Simulation summary

Formula	Case	Functional	Remark	Result
Mo(CO)5* on Mo(110)	-	RPBE//rev-vdW-DF2	the same calculation in rev-vdW-DF2 missed its lab check	formation energy relative to Mo(s), CH4(g), H2O(g) and H2(g) 7.60 eV
Ni(CH3N(CH3)CHCH(CH3)O)(dmap) adsorbed on Si-terminated NiSi2(111)	dmap: 1-dimethylamino-2-propoxide	rev-vdW-DF2	this method missed its lab check	reaction energy of formation from solid nickel and the gases CH4, H2O, NH3 and H2 7.06 eV
F_i in amorphous InGaZnO4 with a low mass density of 5.24 g/cm³	site occupied as fluoride at defect charge -1, F bound 1.85 Å from Ga and 2.17 Å from Zn, electron chemical potential at the CBM, ½F2 reference state	DD-PBE0	a learned potential made the glass; not checked against measurements; one site in one model	defect formation energy, q = -1 -4.20 eV
substitutional fluorine impurity (F_O) in amorphous In-Ga-Zn-O of composition In:Ga:Zn = 3:1:2	in place of O that had bonds to Zn (1.98 Å), Ga (2.01 Å) and In (2.08 and 2.18 Å), n-type limit (EF at CBM), ½F2 and ½O2 reservoirs	hybrid DFT (HSE06)	a learned potential made the glass; not checked against measurements; one site in one model; may include the glass's own relaxation	defect formation energy, q = +1 -0.70 eV; defect formation energy, q = -1 0.34 eV
Ti(cyclo[CCHCHCHCH])(N(CH3)2)3 adsorbed on N/Ti-terminated TiN(100)	-	RPBE//rev-vdW-DF2	the same calculation in rev-vdW-DF2 missed its lab check	formation energy relative to Ti(s), CH4(g), NH3(g) and H2(g) 12.80 eV
CH2CCHC adsorbed on Ni/Si-terminated NiSi(111)	-	rev-vdW-DF2	this method missed its lab check	formation energy (reference species: CH4(g), H2(g)) 4.54 eV
CNC(CH3)NC* on Ru(0001)	-	RPBE//rev-vdW-DF2	the same calculation in rev-vdW-DF2 missed its lab check	ΔEf (vs. CH4(g), NH3(g), H2(g)) 6.25 eV
O vacancy near the a-Al2O3/c-In2O3(001) (bixbyite) interface	1.9 Å into the amorphous Al2O3 from interface 1, at a site bonded to 3 Al, Fermi level at the VBM of bixbyite In2O3, against O2 molecules	HISS	one site in one model; includes a wider rearrangement of the stack; not converged with the cell's size; a lower structure may be missing; not checked against measurements	formation energy (q = +2) -3.81 eV
near-interfacial germanium vacancy in a SiO2/Si0.75Ge0.25 heterostructure ((001) orientation, Si0.75Ge0.25 strained to match Si)	6.3 Å into the Si0.75Ge0.25 from interface 1, at a site bonded to 1 Ge + 3 Si, Fermi level at the VBM of Si0.75Ge0.25, against Ge	hybrid DFT (HSE06)	one site in one model; a nearby site is lower; a lower state of another sort isn't counted; not converged with the cell's size; not checked against measurements	formation energy (q = -2) 5.02 eV
single H2O inserted into amorphous In-Ga-Zn oxide (1:3:2 cation ratio) as an intact molecule or an OH pair	at a site beside a void where it rests at charge 0 as two hydroxyls, with O bonded to Zn at 1.94 Å, In at 2.14 Å, Zn at 2.39 Å, and O bonded to Zn at 2.04 Å, In at 2.18 Å, In at 2.42 Å, Fermi level at the conduction band minimum, against water vapour	HISS	a learned potential made the glass; not checked against measurements, and a related check on crystals missed; without dispersion; one site in one model	defect formation energy, q = 0 -1.03 eV
cyclo-CH(O)CHCH2CH2CHCH adsorbed on Ir(211)	-	rev-vdW-DF2	this method missed its lab check	ΔEf (vs. H2O(g), CH4(g), H2(g)) 4.46 eV
atomic H adsorbed on Rh(211) precovered with 15.0 H per nm²	1.07 nm² cell	rev-vdW-DF2	this method missed its lab check on clean surfaces	E_f [reference species: H2(g)] -0.37 eV; adsorption energy difference from the bare surface (positive if weaker) 0.19 eV
fluorine interstitial (F_i) in a-In-Ga-Zn-O with In:Ga:Zn = 4:1:1	site of a threefold-coordinated fluoride anion at charge -1, F bound to In at 2.16 and 2.27 Å and Zn at 2.41 Å, EF at the bottom of the conduction band, ½F2 reference	hybrid DFT (HSE06)	a learned potential made the glass; not checked against measurements; one site in one model	defect formation energy, q = -1 -3.14 eV
oxygen interstitial defect in a-Ga-Zn-O, Ga/Zn = 5/1	at a site where it rests at charge 0 as a peroxide ion, with O bonded to Ga at 1.89 Å, and O bonded to Ga at 1.93 Å, Ga at 1.96 Å, Fermi level at the conduction band minimum, against ½O2	HISS	a learned potential made the glass; not checked against measurements, and a related check on crystals missed; one site in one model	defect formation energy, q = 0 0.90 eV; defect formation energy, q = -2 -2.58 eV
nitrogen substituting for oxygen in amorphous gallium zinc oxide with Ga:Zn = 2:1	at an O site with original bond lengths of 1.84 and 1.88 Å (Ga–O) and 1.96 Å (Zn–O), EF at the CBM, relative to ½N2 and ½O2	hybrid DFT (HSE06)	a learned potential made the glass; not checked against measurements, and a related check on crystals missed; one site in one model	defect formation energy, q = +1 6.37 eV; defect formation energy, q = -1 3.09 eV
an O vacancy near the interface of amorphous Al2O3 on amorphous InGaZnO4	2.0 Å into the amorphous Al2O3 from interface 2, at a site bonded to 2 Al, Fermi level at the VBM of amorphous InGaZnO4, against O2 molecules	hybrid DFT (HSE06)	one site in one model; not converged with the cell's size; a lower structure may be missing; not checked against measurements	formation energy (q = +2) -1.87 eV